Relaxed structures from a DFT study of interstitial H in amorphous In-Sn oxide (In:Sn = 1:1)

They can include metastable forms and reference structures, such as a clean host or a free molecule. Learned potentials proposed many of the starting structures, and made any amorphous part.

A periodic cell (HIn28O98Sn28, charge +1), relaxed in r2SCAN:
155
Lattice="12.6437 0 0 0 12.6437 0 0 0 12.6437" pbc="T T T"
In 3.006 11.239 0.095
O 8.368 11.609 0.053
Sn 12.605 0.169 0.195
In 6.821 6.089 0.314
O 10.715 6.56 0.452
In 7.598 9.706 0.516
O 11.128 3.837 0.823
O 1.227 4.261 0.848
Sn 3.27 4.976 0.775
O 2.452 6.779 0.899
O 3.514 9.402 0.937
O 6.409 8.022 0.989
O 10.833 0.437 1.186
In 8.567 0.612 1.236
O 3.306 2.859 1.296
O 8.308 4.936 1.329
O 0.254 8.43 1.336
O 1.06 11.427 1.303
O 5.223 4.997 1.403
In 10.678 8.37 1.533
In 5.365 2.531 1.723
O 0.642 1.538 1.822
O 6.114 10.617 1.756
O 3.745 12.488 1.76
O 6.564 0.872 2.009
Sn 4.974 8.951 2.193
O 11.136 10.349 2.163
In 11.148 2.146 2.287
O 8.98 2.392 2.348
In 11.225 5.42 2.269
O 8.73 9.073 2.324
Sn 1.613 3.268 2.575
Sn 0.4 9.998 2.642
In 1.975 0.202 2.768
O 2.821 4.909 2.931
Sn 5.444 12.106 2.902
In 2.028 6.995 2.966
O 8.571 12.182 3.135
Sn 8.159 4.024 3.213
O 4.099 7.354 3.156
O 12.424 3.722 3.278
O 0.025 6.536 3.328
O 6.15 3.502 3.548
In 5.182 5.547 3.5
O 10.154 7.195 3.473
O 1.875 8.991 3.519
Sn 9.627 10.555 3.467
O 7.35 5.881 3.582
O 4.654 1.437 3.744
O 6.296 8.484 3.745
O 4.372 10.504 3.752
H 3.694 1.711 3.91
O 9.992 4.529 3.874
Sn 8.143 7.739 3.904
O 2.248 1.956 4.021
O 1.124 11.433 3.997
O 10.878 1.763 4.371
O 11.86 9.288 4.519
In 9.153 0.705 4.777
O 10.583 11.701 4.781
O 8.805 9.427 4.887
Sn 2.649 10.283 4.858
O 6.333 12.547 4.868
Sn 11.666 7.276 4.963
O 7.986 2.493 5.116
Sn 11.369 3.568 5.085
Sn 6.035 1.929 5.225
O 4.75 6.022 5.483
In 5.217 8.04 5.479
O 12.041 5.3 5.742
O 7.505 7.398 5.906
O 3.331 11.846 5.93
O 0.842 7.344 5.963
O 3.329 8.769 6.016
Sn 11.817 10.731 6
In 2.216 2.217 6.138
O 0.155 2.556 6.146
O 2.536 4.293 6.242
O 1.159 10.198 6.412
In 5.374 11.467 6.419
O 4.51 2.428 6.547
O 6.075 9.598 6.495
O 10.509 7.298 6.599
O 6.756 4.508 6.773
Sn 1.096 5.491 6.825
O 12.47 12.372 6.844
O 9.52 0.622 6.923
O 10.42 3.177 6.899
In 8.137 9.541 6.859
In 4.58 4.645 6.989
Sn 11.475 1.372 7.171
O 10.33 10.049 7.196
O 6.732 1.341 7.28
In 8.268 3.126 7.319
Sn 7.769 6.221 7.439
Sn 1.788 8.488 7.398
O 2.096 1.136 7.833
In 2.25 11.698 7.805
O 2.205 6.659 8.076
O 7.428 11.172 8.066
O 9.028 4.942 8.182
Sn 10.711 8.372 8.264
O 4.633 12.083 8.271
O 8.394 8.058 8.432
Sn 8.238 0.285 8.506
O 0.365 4.753 8.52
O 0.067 8.915 8.544
Sn 5.024 1.417 8.625
O 2.747 9.719 8.653
In 10.975 4.771 8.772
O 3.945 4.861 8.937
O 6.429 6.276 8.907
O 11.898 1.781 9.043
O 8.659 2.194 9.192
O 5.893 3.094 9.411
O 10.786 6.766 9.505
O 5.342 8.914 9.455
O 0.934 11.754 9.459
In 1.24 1.244 9.817
In 5.982 10.989 9.821
O 6.58 0.428 9.873
O 3.544 1.418 9.943
In 2.11 5.355 9.909
O 9.627 12.45 9.878
O 10.527 9.478 9.96
Sn 6.969 7.867 10.152
Sn 5.472 4.94 10.265
Sn 0.069 10.119 10.298
Sn 3.541 9.095 10.386
In 10.365 1.693 10.507
O 1.528 3.199 10.753
O 10.772 3.988 10.774
O 2.697 7.338 10.797
O 7.418 9.737 10.93
In 7.004 2.211 11.027
O 4.302 10.815 11.105
O 5.638 6.698 11.298
O 8.401 6.93 11.308
Sn 10.335 7.593 11.289
O 12.245 8.356 11.348
In 9.674 10.916 11.262
O 0.614 5.759 11.392
O 7.134 4.361 11.473
O 3.774 4.498 11.536
O 1.778 9.704 11.455
O 11.784 11.401 11.606
O 12.107 1.799 11.729
In 3.338 2.224 11.811
Sn 12.607 3.869 11.919
O 1.895 0.436 11.988
O 8.837 2.023 12.069
Sn 1.238 7.688 12.238
O 5.386 2.089 12.336
In 9.249 4.124 12.331
O 9.684 9.117 12.473

A periodic cell (HIn28O98Sn28, charge +1), relaxed in HSE06:
155
Lattice="12.6437 0 0 0 12.6437 0 0 0 12.6437" pbc="T T T"
In 3.012 11.246 0.127
O 8.367 11.617 0.085
Sn 12.633 0.195 0.187
In 6.822 6.148 0.27
O 10.748 6.627 0.482
In 7.592 9.723 0.536
O 11.159 3.882 0.782
O 1.269 4.223 0.796
Sn 3.28 5 0.752
O 2.402 6.776 0.887
O 6.4 8.059 0.983
O 3.496 9.437 1.005
O 10.848 0.461 1.14
O 8.357 5.048 1.231
In 8.556 0.604 1.27
O 3.354 2.885 1.288
O 5.186 5.197 1.332
O 0.246 8.479 1.308
O 1.07 11.456 1.309
In 10.677 8.395 1.587
In 5.376 2.44 1.74
O 0.666 1.544 1.817
O 6.116 10.591 1.814
O 3.748 12.499 1.841
O 6.546 0.781 2.042
In 11.141 2.189 2.192
O 8.963 2.473 2.172
In 11.254 5.44 2.249
Sn 4.971 8.936 2.21
O 11.142 10.36 2.214
O 8.736 9.101 2.358
Sn 1.638 3.269 2.545
Sn 0.415 10.014 2.614
In 1.963 0.22 2.803
O 2.803 4.918 2.893
Sn 8.17 4.107 3.046
In 2.028 6.982 2.953
Sn 5.422 12.047 2.955
O 12.45 3.729 3.232
O 4.086 7.363 3.19
O 8.603 12.219 3.183
O 6.232 3.598 3.29
O 0.015 6.563 3.313
In 5.243 5.567 3.433
O 7.395 5.938 3.524
O 10.149 7.216 3.521
O 1.813 8.956 3.536
Sn 9.625 10.575 3.497
O 4.723 1.536 3.818
O 9.998 4.5 3.779
O 6.288 8.458 3.765
O 4.336 10.454 3.778
Sn 8.153 7.768 3.933
H 3.761 1.792 3.969
O 2.285 1.98 4.019
O 1.147 11.41 3.984
O 10.855 1.776 4.223
O 11.824 9.268 4.549
In 9.214 0.719 4.819
O 10.614 11.705 4.789
O 8.764 9.477 4.908
Sn 2.616 10.224 4.857
O 6.186 12.396 4.935
Sn 11.373 3.533 5.015
Sn 11.674 7.267 4.976
O 7.884 2.375 5.122
Sn 6.023 1.729 5.381
O 4.811 5.955 5.444
In 5.179 7.985 5.459
O 12.052 5.255 5.691
O 7.576 7.369 5.914
O 0.852 7.305 5.964
O 3.304 8.73 6.029
Sn 11.77 10.685 6.014
O 3.265 11.756 5.982
In 2.196 2.231 6.146
O 0.13 2.481 6.079
O 2.531 4.283 6.294
O 1.103 10.136 6.391
O 6.047 9.49 6.543
In 5.254 11.307 6.502
O 4.51 2.383 6.625
O 10.365 3.036 6.721
O 10.621 7.285 6.673
O 6.787 4.503 6.836
Sn 1.066 5.472 6.826
O 9.554 0.521 6.944
In 8.108 9.533 6.879
O 12.457 12.315 6.865
In 4.611 4.611 6.975
Sn 11.481 1.342 7.172
O 10.297 10.039 7.212
O 6.735 1.292 7.327
In 8.297 3.113 7.278
Sn 1.756 8.465 7.41
Sn 7.813 6.214 7.452
In 2.026 11.69 7.735
O 2.048 1.121 7.815
O 9.143 4.935 8.051
O 2.132 6.646 8.105
O 7.433 11.145 8.103
Sn 10.694 8.405 8.306
O 4.667 12.071 8.316
O 8.413 8.066 8.437
Sn 8.25 0.255 8.519
O 0.329 4.731 8.501
O 0.046 8.941 8.564
O 2.703 9.733 8.629
Sn 5.031 1.383 8.661
O 3.994 4.937 8.912
In 10.992 4.89 8.863
O 6.506 6.278 8.929
O 11.905 1.762 9.025
O 8.682 2.177 9.129
O 5.863 3.075 9.435
O 5.327 8.939 9.468
O 0.897 11.766 9.488
O 10.742 6.827 9.573
In 1.263 1.255 9.813
O 6.602 0.427 9.899
O 3.53 1.442 9.937
In 2.152 5.373 9.913
In 5.982 11 9.863
O 9.62 12.46 9.912
O 10.528 9.519 9.998
Sn 6.96 7.895 10.149
Sn 5.497 4.95 10.252
Sn 0.057 10.127 10.322
Sn 3.513 9.134 10.354
In 10.376 1.705 10.477
O 1.54 3.203 10.724
O 10.78 3.994 10.774
O 2.701 7.376 10.799
In 6.997 2.22 11.027
O 7.389 9.743 10.957
O 4.291 10.807 11.137
O 5.644 6.711 11.261
O 8.391 7.002 11.327
Sn 10.318 7.652 11.347
O 12.246 8.361 11.341
In 9.706 10.961 11.319
O 7.139 4.368 11.443
O 0.633 5.757 11.36
O 3.779 4.51 11.512
O 1.771 9.717 11.453
O 11.804 11.41 11.635
O 12.121 1.815 11.711
In 3.36 2.253 11.803
Sn 12.635 3.873 11.889
O 1.919 0.449 12.005
O 8.843 2.024 12.01
Sn 1.235 7.709 12.224
O 5.399 2.08 12.348
In 9.251 4.082 12.321
O 9.692 9.164 12.521

A periodic cell (HIn28O98Sn28, charge -1), relaxed in r2SCAN:
155
Lattice="12.6437 0 0 0 12.6437 0 0 0 12.6437" pbc="T T T"
O 8.335 11.633 0.025
In 3.131 11.491 0.092
Sn 0.057 0.315 0.178
In 6.888 6.158 0.329
O 10.81 6.657 0.476
In 7.705 9.717 0.629
O 1.221 4.401 0.711
Sn 3.381 5.06 0.708
O 2.641 6.891 0.704
O 11.126 3.873 0.784
O 1.158 11.485 0.896
O 6.365 8.11 0.962
O 10.886 0.459 1.118
O 3.308 2.996 1.198
O 0.532 8.337 1.206
In 8.627 0.557 1.283
O 8.434 5.064 1.376
O 5.268 5.203 1.37
O 3.181 9.736 1.365
In 10.949 8.412 1.575
O 3.885 0.048 1.727
O 6.064 10.611 1.723
In 5.132 2.113 1.813
O 0.733 1.536 1.875
O 6.686 0.783 2.18
O 8.947 2.479 2.158
Sn 4.915 8.976 2.208
Sn 1.02 10.04 2.198
In 11.148 2.142 2.257
In 10.966 5.423 2.292
O 11.569 10.227 2.339
Sn 1.512 3.434 2.433
O 8.925 9.059 2.366
O 2.754 5.091 2.771
In 1.895 7.053 2.752
O 4.004 7.433 3.138
Sn 5.545 12.01 3.053
O 8.837 12.022 3.085
In 2.385 0.586 3.192
O 12.296 3.761 3.203
Sn 8.023 3.959 3.208
O 12.479 6.643 3.21
In 5.078 5.547 3.441
O 5.973 3.391 3.471
O 7.249 5.827 3.592
O 10.036 7.097 3.599
Sn 9.963 10.421 3.614
O 1.551 11.406 3.627
O 6.279 8.423 3.712
O 1.618 8.87 3.707
O 4.456 10.411 3.817
O 4.603 1.048 3.891
O 2.423 2.556 3.896
O 9.842 4.473 3.921
Sn 8.121 7.734 3.911
O 10.723 1.744 4.289
In 9.063 0.571 4.789
O 11.469 9.226 4.825
Sn 2.668 10.206 4.843
O 8.659 9.511 4.867
O 10.682 11.735 4.927
O 7.903 2.447 5.03
Sn 11.269 3.517 5.042
Sn 11.564 7.221 5.005
O 6.565 12.43 4.996
H 1.994 0.533 5.167
Sn 5.967 1.829 5.164
O 4.699 5.986 5.431
In 5.175 8.002 5.447
O 12.053 5.241 5.612
O 7.526 7.372 5.902
In 2.168 2.165 5.997
O 0.711 7.338 6.005
O 3.259 8.64 5.984
O 0.059 2.485 6.066
O 3.476 11.583 6.054
Sn 11.745 10.672 6.221
O 2.494 4.234 6.339
O 1.132 10.226 6.34
O 4.55 2.409 6.574
O 6.027 9.474 6.573
In 5.493 11.408 6.572
O 6.754 4.529 6.768
Sn 1.043 5.468 6.779
O 10.491 7.117 6.754
O 9.494 0.613 6.914
O 10.353 3.178 6.87
In 4.562 4.604 6.931
In 8.095 9.501 6.856
O 12.377 12.289 7.126
Sn 11.439 1.364 7.182
O 6.767 1.346 7.305
In 8.227 3.11 7.303
O 10.181 10.016 7.319
Sn 7.783 6.211 7.444
Sn 1.727 8.489 7.36
O 2.055 1.172 7.81
In 2.243 11.746 7.763
O 2.145 6.65 8.031
O 7.378 11.184 8.045
O 8.958 4.905 8.27
Sn 10.633 8.332 8.335
O 4.663 12.123 8.363
Sn 8.242 0.285 8.515
O 0.285 4.758 8.462
O 8.37 8.043 8.459
O 12.631 9.036 8.495
Sn 5.061 1.473 8.584
O 2.731 9.725 8.576
In 10.919 4.808 8.776
O 4.008 4.895 8.89
O 6.447 6.316 8.917
O 11.898 1.834 9.033
O 8.692 2.186 9.171
O 5.969 3.12 9.435
O 5.375 8.988 9.45
O 1.083 11.784 9.525
O 10.764 6.763 9.605
In 1.279 1.328 9.766
In 2.135 5.321 9.8
O 9.655 12.436 9.847
O 6.628 0.44 9.912
O 3.582 1.59 9.863
In 6.028 11.037 9.924
O 10.405 9.424 10.021
Sn 5.527 4.973 10.24
Sn 6.98 7.909 10.172
Sn 3.547 9.129 10.286
Sn 0.13 10.194 10.312
In 10.376 1.701 10.486
O 2.771 7.323 10.628
O 1.516 3.318 10.662
O 10.739 4.011 10.769
O 7.436 9.752 10.98
In 6.989 2.205 11.082
O 0.608 5.827 11.242
O 4.352 10.761 11.212
O 5.674 6.72 11.299
O 12.265 8.443 11.325
In 9.717 10.96 11.292
O 8.393 7.032 11.399
Sn 10.329 7.681 11.352
O 1.854 9.656 11.378
O 7.159 4.364 11.532
O 3.849 4.517 11.475
O 11.81 11.517 11.533
O 12.134 1.889 11.701
In 3.38 2.341 11.745
Sn 12.574 3.959 11.843
O 1.973 0.65 11.881
O 8.854 1.964 12.034
Sn 1.298 7.636 12.044
O 5.384 1.968 12.38
In 9.219 4.026 12.403
O 9.803 9.218 12.582

A periodic cell (HIn28O98Sn28, charge -1), relaxed in HSE06:
155
Lattice="12.6437 0 0 0 12.6437 0 0 0 12.6437" pbc="T T T"
In 3.137 11.492 0.144
O 8.336 11.645 0.063
Sn 0.057 0.323 0.167
In 6.873 6.22 0.29
O 10.793 6.709 0.504
O 11.135 3.932 0.74
O 1.247 4.357 0.667
Sn 3.369 5.072 0.692
O 2.58 6.878 0.709
In 7.674 9.75 0.651
O 1.17 11.523 0.944
O 6.352 8.152 0.973
O 10.878 0.485 1.082
O 3.351 3.014 1.207
O 0.512 8.373 1.199
In 8.612 0.55 1.336
O 8.423 5.115 1.271
O 5.228 5.355 1.31
O 3.183 9.735 1.382
In 10.937 8.447 1.595
O 3.853 0.037 1.815
O 0.728 1.55 1.835
O 6.045 10.622 1.789
In 5.187 2.144 1.862
O 8.935 2.518 2.049
In 11.138 2.205 2.147
O 6.667 0.722 2.176
Sn 4.912 8.991 2.241
Sn 1.002 10.047 2.204
In 11.027 5.458 2.281
Sn 1.534 3.435 2.404
O 8.924 9.085 2.39
O 11.558 10.24 2.361
O 2.742 5.091 2.744
In 1.91 7.051 2.76
Sn 8.045 4.057 3.036
O 12.318 3.783 3.147
Sn 5.489 12.022 3.102
O 8.845 12.054 3.144
In 2.294 0.574 3.172
O 6.093 3.543 3.234
O 12.505 6.651 3.225
O 4.016 7.438 3.166
In 5.157 5.569 3.39
O 7.308 5.917 3.513
O 10.055 7.111 3.623
Sn 9.952 10.437 3.625
O 6.279 8.444 3.749
O 1.616 8.867 3.689
O 1.508 11.394 3.662
O 9.855 4.444 3.823
O 4.397 10.411 3.842
O 4.701 1.188 3.901
O 2.345 2.517 3.889
Sn 8.138 7.77 3.928
O 10.763 1.758 4.149
In 9.182 0.616 4.803
O 11.441 9.209 4.827
O 8.656 9.546 4.886
Sn 2.628 10.18 4.855
O 10.747 11.741 4.891
Sn 11.298 3.488 4.971
Sn 11.583 7.214 5.019
O 7.837 2.309 5.068
O 6.375 12.25 5.08
H 2.177 0.515 5.183
Sn 5.991 1.606 5.361
O 4.765 5.929 5.401
In 5.124 7.962 5.418
O 12.048 5.207 5.594
O 7.638 7.348 5.907
In 2.173 2.149 6.01
O 0.061 2.437 6.022
O 0.747 7.291 5.986
O 3.233 8.616 5.991
O 3.39 11.501 6.143
Sn 11.718 10.649 6.204
O 1.07 10.15 6.331
O 2.499 4.213 6.359
O 6.013 9.343 6.628
O 4.564 2.361 6.664
O 10.313 3.031 6.693
In 5.37 11.23 6.676
O 6.771 4.518 6.823
Sn 1.032 5.435 6.774
O 10.625 7.129 6.822
O 9.556 0.487 6.924
In 4.584 4.564 6.92
In 8.08 9.495 6.862
O 12.415 12.267 7.066
Sn 11.459 1.345 7.177
In 8.258 3.095 7.245
O 6.772 1.296 7.343
O 10.18 10.021 7.319
Sn 1.708 8.454 7.375
Sn 7.803 6.204 7.453
In 2.009 11.731 7.709
O 2.025 1.155 7.824
O 2.097 6.622 8.05
O 9.075 4.901 8.11
O 7.385 11.151 8.071
O 0.262 4.734 8.441
Sn 10.632 8.375 8.365
O 4.711 12.102 8.427
Sn 8.262 0.249 8.511
O 8.387 8.056 8.466
O 12.628 9.02 8.53
Sn 5.072 1.436 8.635
O 2.685 9.723 8.568
In 10.947 4.94 8.833
O 4.05 4.944 8.872
O 6.516 6.309 8.943
O 11.91 1.792 9.019
O 8.734 2.162 9.072
O 5.948 3.094 9.471
O 5.348 9.016 9.482
O 1.006 11.778 9.537
O 10.712 6.83 9.658
In 1.304 1.327 9.78
In 2.176 5.331 9.813
O 6.662 0.442 9.937
O 3.581 1.594 9.886
O 9.646 12.45 9.883
O 10.44 9.49 10.046
In 6.019 11.055 9.971
Sn 5.543 4.975 10.236
Sn 6.965 7.939 10.164
Sn 3.509 9.168 10.28
Sn 0.09 10.182 10.332
In 10.375 1.727 10.443
O 1.522 3.323 10.636
O 2.765 7.355 10.643
O 10.755 4.032 10.748
O 7.406 9.764 11.002
In 6.964 2.206 11.115
O 0.622 5.825 11.226
O 4.317 10.773 11.237
O 5.673 6.736 11.265
O 12.243 8.434 11.343
In 9.734 11.008 11.343
O 8.376 7.087 11.402
Sn 10.301 7.733 11.394
O 1.816 9.656 11.374
O 7.148 4.378 11.502
O 3.847 4.523 11.463
O 11.82 11.504 11.58
O 12.128 1.9 11.688
In 3.397 2.341 11.768
Sn 12.593 3.955 11.81
O 1.975 0.655 11.891
O 8.859 2.005 11.963
Sn 1.281 7.647 12.041
O 5.385 1.96 12.419
In 9.222 4.034 12.359
O 9.781 9.257 12.607

A periodic cell (HIn28O98Sn28, charge +1), relaxed in r2SCAN:
155
Lattice="12.6437 0 0 0 12.6437 0 0 0 12.6437" pbc="T T T"
O 8.285 11.627 0.021
Sn 0.019 0.288 0.133
In 3.135 11.469 0.116
In 6.84 6.176 0.271
O 10.784 6.653 0.476
In 7.626 9.72 0.604
Sn 3.356 5.011 0.702
O 11.154 3.892 0.768
O 1.269 4.322 0.754
O 2.576 6.836 0.756
O 6.29 8.118 0.945
O 10.863 0.482 1.081
O 0.474 8.344 1.231
O 1.21 11.645 1.151
In 8.619 0.554 1.258
O 3.334 2.928 1.257
O 8.373 5.072 1.303
O 5.237 5.237 1.327
O 3.133 9.771 1.427
In 10.874 8.438 1.527
O 3.947 0.057 1.848
O 0.683 1.595 1.777
In 5.168 2.06 1.817
O 6.049 10.603 1.811
O 8.957 2.508 2.033
O 6.696 0.742 2.179
In 11.168 2.199 2.167
In 11.063 5.446 2.272
Sn 4.884 8.985 2.262
O 8.869 9.055 2.344
Sn 0.941 10.014 2.254
O 11.51 10.245 2.292
Sn 1.606 3.355 2.518
In 2.128 0.373 2.826
O 2.792 4.997 2.848
In 1.905 6.995 2.808
Sn 8.057 3.974 3.118
O 3.974 7.415 3.124
O 8.797 12.037 3.083
O 12.404 3.792 3.215
Sn 5.597 12.004 3.172
O 12.524 6.603 3.29
O 5.969 3.46 3.402
In 5.109 5.586 3.404
O 7.272 5.826 3.53
O 10.035 7.094 3.564
Sn 9.899 10.415 3.568
O 1.608 8.847 3.729
O 9.904 4.439 3.809
O 6.241 8.396 3.757
O 1.372 11.399 3.795
Sn 8.099 7.705 3.898
O 4.407 10.424 3.887
O 2.302 2.115 3.961
O 4.94 1.007 4.227
O 10.876 1.746 4.176
In 9.233 0.641 4.701
O 11.457 9.205 4.76
O 10.729 11.734 4.804
O 7.989 2.38 4.876
O 8.694 9.439 4.874
Sn 2.621 10.187 4.866
Sn 11.327 3.517 4.986
Sn 11.506 7.219 5.004
O 6.664 11.734 5.101
Sn 5.957 2.344 5.284
O 4.66 5.967 5.401
In 5.222 7.93 5.546
H 6.832 12.605 5.495
O 11.902 5.272 5.722
O 7.463 7.223 5.851
O 0.11 2.492 6.042
O 3.29 8.678 6.046
O 3.267 11.71 6.028
In 2.207 2.213 6.06
O 0.583 7.356 6.118
Sn 11.776 10.685 6.095
O 2.419 4.313 6.216
O 6.476 4 6.383
O 1.093 10.143 6.362
In 5.196 11.198 6.624
O 4.326 2.411 6.696
O 10.348 3.075 6.737
O 6.038 9.376 6.712
Sn 0.966 5.474 6.813
O 10.265 7.216 6.763
In 8.102 9.738 6.803
O 9.535 0.522 6.856
In 4.456 4.65 6.936
O 12.463 12.31 6.957
O 6.698 1.248 7.116
Sn 11.467 1.353 7.144
In 8.241 3.106 7.169
O 10.254 10.104 7.268
Sn 1.741 8.459 7.408
Sn 8.239 6.548 7.478
O 1.957 1.149 7.772
In 2.015 11.722 7.754
O 2.151 6.61 8.034
O 9 4.869 8.051
O 7.375 11.206 8.096
Sn 10.684 8.464 8.336
O 4.608 12.078 8.39
Sn 8.239 0.306 8.456
Sn 5.012 1.442 8.516
O 0.263 4.75 8.505
O 8.428 8.31 8.477
O 0.031 8.971 8.555
O 2.69 9.762 8.604
In 10.907 4.789 8.829
O 6.68 6.301 8.793
O 4.051 5.006 8.891
O 11.882 1.848 8.992
O 8.693 2.209 9.036
O 5.951 3.099 9.351
O 10.628 6.804 9.528
O 5.32 9.003 9.451
O 0.92 11.801 9.537
O 6.602 0.479 9.831
In 1.256 1.339 9.768
O 3.536 1.588 9.82
O 9.629 12.465 9.837
In 2.18 5.338 9.858
In 6.01 11.062 9.915
O 10.542 9.556 10.016
Sn 6.948 7.943 10.117
Sn 5.615 4.974 10.153
Sn 3.508 9.167 10.319
In 10.355 1.722 10.436
Sn 0.059 10.164 10.352
O 1.534 3.305 10.667
O 2.729 7.362 10.665
O 10.729 4.006 10.783
In 6.942 2.201 11.039
O 7.412 9.769 10.958
O 5.669 6.718 11.189
O 0.612 5.799 11.275
O 8.358 7.045 11.349
Sn 10.298 7.65 11.345
O 12.234 8.373 11.338
O 4.36 10.762 11.252
In 9.667 10.988 11.287
O 1.806 9.697 11.439
O 7.147 4.351 11.468
O 3.856 4.504 11.458
O 12.145 1.868 11.639
In 3.391 2.326 11.721
O 11.798 11.446 11.654
O 1.986 0.592 11.908
Sn 12.61 3.933 11.865
O 8.825 1.956 11.954
Sn 1.269 7.624 12.091
O 5.371 1.927 12.37
In 9.201 3.983 12.416
O 9.739 9.203 12.528

A periodic cell (HIn28O98Sn28, charge +1), relaxed in HSE06:
155
Lattice="12.6437 0 0 0 12.6437 0 0 0 12.6437" pbc="T T T"
Sn 0.032 0.309 0.125
In 3.143 11.481 0.121
O 8.313 11.616 0.061
In 6.83 6.183 0.269
O 10.765 6.698 0.513
In 7.638 9.716 0.623
O 1.287 4.269 0.72
Sn 3.349 5.007 0.71
O 2.515 6.802 0.749
O 11.159 3.928 0.766
O 6.304 8.123 0.962
O 10.87 0.505 1.059
O 1.217 11.655 1.136
O 0.485 8.388 1.195
In 8.622 0.532 1.302
O 3.352 2.931 1.264
O 8.341 5.067 1.292
O 5.219 5.267 1.329
O 3.15 9.78 1.415
In 10.915 8.483 1.522
O 0.692 1.591 1.77
In 5.17 2.049 1.82
O 3.935 0.049 1.854
O 6.065 10.581 1.85
O 8.934 2.519 1.968
In 11.166 2.226 2.123
O 6.676 0.708 2.16
Sn 0.975 10.023 2.239
In 11.053 5.468 2.283
Sn 4.887 8.978 2.272
O 11.538 10.244 2.341
O 8.909 9.034 2.372
Sn 1.607 3.346 2.503
In 2.122 0.379 2.828
O 2.758 4.994 2.831
In 1.892 6.987 2.798
Sn 8.054 3.968 3.099
O 3.964 7.399 3.079
O 8.818 12.04 3.121
O 12.42 3.8 3.197
Sn 5.571 11.995 3.172
O 12.494 6.649 3.27
O 5.992 3.458 3.381
In 5.147 5.619 3.399
O 7.292 5.812 3.548
Sn 9.899 10.403 3.592
O 9.998 7.041 3.662
O 1.617 8.841 3.704
O 9.916 4.383 3.751
O 6.224 8.329 3.776
O 1.421 11.382 3.776
Sn 8.099 7.697 3.941
O 4.394 10.404 3.877
O 2.275 2.113 3.963
O 10.896 1.74 4.106
O 4.944 1.026 4.202
In 9.287 0.652 4.719
O 7.984 2.345 4.842
O 11.422 9.183 4.792
O 10.752 11.719 4.801
O 8.664 9.456 4.888
Sn 2.624 10.151 4.865
Sn 11.342 3.491 4.952
Sn 11.499 7.206 5.024
O 6.591 11.719 5.088
Sn 5.972 2.33 5.273
O 4.679 5.954 5.4
H 6.831 12.579 5.453
In 5.227 7.914 5.584
O 11.905 5.251 5.688
O 7.48 7.214 5.888
O 0.098 2.467 6.034
O 3.271 8.634 6.042
In 2.198 2.226 6.063
O 0.578 7.327 6.123
Sn 11.763 10.669 6.1
O 3.258 11.646 6.051
O 2.4 4.312 6.271
O 1.072 10.112 6.344
O 6.478 3.973 6.369
O 10.309 2.984 6.624
In 5.185 11.192 6.643
O 4.332 2.41 6.689
O 6.032 9.379 6.718
Sn 0.927 5.456 6.839
O 10.298 7.224 6.822
In 8.093 9.749 6.82
O 9.558 0.462 6.863
In 4.457 4.628 6.925
O 12.453 12.294 6.946
O 6.706 1.256 7.111
Sn 11.463 1.341 7.148
In 8.252 3.115 7.141
O 10.248 10.106 7.27
Sn 1.723 8.44 7.407
Sn 8.283 6.576 7.509
O 1.962 1.125 7.748
In 1.948 11.704 7.718
O 9.06 4.876 7.978
O 2.081 6.598 8.076
O 7.386 11.217 8.104
Sn 10.678 8.504 8.367
O 4.653 12.096 8.394
Sn 8.246 0.314 8.454
Sn 5.035 1.449 8.509
O 0.194 4.731 8.494
O 8.432 8.34 8.491
O 0.022 8.979 8.559
O 2.679 9.747 8.581
O 6.75 6.309 8.833
In 10.885 4.879 8.913
O 4.094 5.06 8.876
O 11.892 1.8 8.99
O 8.726 2.211 8.978
O 5.952 3.106 9.358
O 5.315 9.015 9.474
O 0.921 11.791 9.527
O 10.576 6.858 9.572
In 1.286 1.335 9.741
O 6.618 0.494 9.832
O 3.552 1.621 9.799
In 2.229 5.347 9.885
In 6.009 11.078 9.921
O 9.608 12.491 9.863
O 10.562 9.611 10.03
Sn 5.643 4.986 10.147
Sn 6.942 7.964 10.139
Sn 3.492 9.188 10.3
In 10.356 1.744 10.417
Sn 0.052 10.171 10.355
O 1.533 3.306 10.636
O 2.747 7.381 10.681
O 10.727 4.015 10.804
O 7.382 9.782 10.98
In 6.92 2.208 11.052
O 5.68 6.717 11.187
O 4.328 10.784 11.23
O 0.627 5.793 11.261
O 12.222 8.366 11.329
In 9.695 11.033 11.316
O 8.347 7.096 11.381
Sn 10.279 7.68 11.387
O 1.787 9.686 11.41
O 7.136 4.354 11.465
O 3.846 4.517 11.46
O 12.134 1.889 11.648
In 3.391 2.341 11.707
O 11.819 11.464 11.657
Sn 12.621 3.93 11.847
O 1.989 0.608 11.894
O 8.815 1.965 11.909
Sn 1.263 7.631 12.07
O 5.355 1.935 12.372
In 9.192 3.939 12.463
O 9.752 9.241 12.542
